DFT results

* Ge2SSe in P21/m: PW91 electron effective mass m* 0.26 mₑ